Calculated properties

| compound | case | method | remark | result |
|---|---|---|---|---|
| the aqueous equilibrium [Cu(H2O)4]⁺ + C5H10NO2S⁻ ⇌ [Cu(C5H10NO2S)(H2O)2] + 2 H2O | ligand, in any protonation state: L-methioninate | ωB97M-V/SMD//B3LYP-D4 with no outer waters | this method missed its lab check; the method's mean absolute error on like measurements is 9.3 log units | binding constant expressed as log10 K at 25 °C 13.1; ΔG° of reaction at 25 °C -74.9 kJ/mol |
| substitution of Br⁻ for H2O in [CuBr(H2O)4]⁺ to form [CuBr2(H2O)3] in aqueous solution | - | ωB97M-V/SMD//B3LYP-D4 with no outer waters | this method missed its lab check; the method's mean absolute error on like measurements is 9.3 log units | binding constant expressed as log10 K at 25 °C 6.3; ΔG° of reaction at 25 °C -35.8 kJ/mol |
| formation of the neutral complex [Ba(C3H2O4)(H2O)6] from [Ba(H2O)9]²⁺ and C3H2O4²⁻ with release of 3 H2O in aqueous solution | ligand, in any protonation state: malonate | ωB97M-V/SMD//B3LYP-D4 with 12 explicit outer waters | this method missed its lab check; the method's mean absolute error on like measurements is 2.5 log units | binding constant expressed as log10 K at 25 °C 0.4; ΔG° of reaction at 25 °C -2.3 kJ/mol |
| the aqueous equilibrium [Fe(H2O)6]²⁺ + I⁻ ⇌ [FeI(H2O)5]⁺ + H2O | - | r2SCAN-D4/SMD//B3LYP-D4 with no outer waters | the same calculation in ωB97M-V/SMD missed its lab check; the method's mean absolute error on like measurements is 10.1 log units | binding constant expressed as log10 K at 25 °C 3.3 |
| the aqueous equilibrium [Rh(NH3)3(H2O)3]³⁺ + NH3 ⇌ [Rh(NH3)4(H2O)2]³⁺ + H2O | - | r2SCAN-D4/SMD//B3LYP-D4 with 12 explicit outer waters | the same calculation in ωB97M-V/SMD missed its lab check; the method's mean absolute error on like measurements is 2.9 log units | binding constant expressed as log10 K at 25 °C 9.3 |
| reaction [Ir(H2O)6]³⁺ + C5H7O2⁻ ⇌ [Ir(C5H7O2)(H2O)4]²⁺ + 2 H2O in aqueous solution | ligand, in any protonation state: acetylacetonate | ωB97M-V/SMD//B3LYP-D4 with 12 explicit outer waters plus a DLPNO-CCSD(T) correction found without them | the same calculation in ωB97M-V/SMD missed its lab check; the method's mean absolute error on like measurements is 2.3 log units | binding constant expressed as log10 K at 25 °C 16.8 |
| the aqueous equilibrium [Co(H2O)6]²⁺ + C6H8N3O2⁻ ⇌ [Co(C6H8N3O2)(H2O)3]⁺ + 3 H2O | ligand, in any protonation state: L-histidinate | LC-ωPBE-D3(BJ)/SMD//B3LYP-D4 with no outer waters | the same calculation in ωB97M-V/SMD missed its lab check; the method's mean absolute error on like measurements is 10.4 log units | binding constant expressed as log10 K at 25 °C 22.6 |
| the aqueous equilibrium [Ni(C2H3O2)2(H2O)3] + C2H3O2⁻ ⇌ [Ni(C2H3O2)3(H2O)3]⁻ | ligand, in any protonation state: acetate | ωB97M-V/C-PCM//B3LYP-D4 with no outer waters | the same calculation in ωB97M-V/SMD missed its lab check | binding constant expressed as log10 K at 25 °C 7.0 |
| the aqueous equilibrium [Hg(C3H3O4)(OH)(H2O)2] + C3H2O4²⁻ ⇌ [Hg(C3H2O4)2(H2O)]²⁻ + 2 H2O | ligand, in any protonation state: malonate | LC-ωPBE-D3(BJ)/SMD//B3LYP-D4 with no outer waters | the same calculation in ωB97M-V/SMD missed its lab check; the method's mean absolute error on like measurements is 10.4 log units | binding constant expressed as log10 K at 25 °C 8.2 |
| formation of [Ir(C2H3O2)(H2O)5]²⁺ from [Ir(H2O)6]³⁺ and C2H3O2⁻ in aqueous solution with release of H2O | ligand, in any protonation state: acetate | PBE0-D3(BJ)/SMD//B3LYP-D4 with 12 explicit outer waters | the same calculation in ωB97M-V/SMD missed its lab check; the method's mean absolute error on like measurements is 3.3 log units | binding constant expressed as log10 K at 25 °C 6.9 |
| [Pb(C2H7NO)(H2O)4]²⁺ + C2H7NO = [Pb(C2H7NO)2(H2O)]²⁺ + 3 H2O (aqueous) | ligand, in any protonation state: ethanolamine | DLPNO-CCSD(T)/CBS//B3LYP-D4 plus ωB97M-V/SMD solvation with no outer waters | the same calculation in ωB97M-V/SMD missed its lab check; the method's mean absolute error on like measurements is 9.5 log units | binding constant expressed as log10 K at 25 °C 6.5 |
| substitution of F⁻ for H2O in [GeF(H2O)2]⁺ to form [GeF2(H2O)] in aqueous solution | - | LC-ωPBE-D3(BJ)/SMD//B3LYP-D4 with no outer waters | the same calculation in ωB97M-V/SMD missed its lab check; the method's mean absolute error on like measurements is 10.4 log units | binding constant expressed as log10 K at 25 °C 24.0 |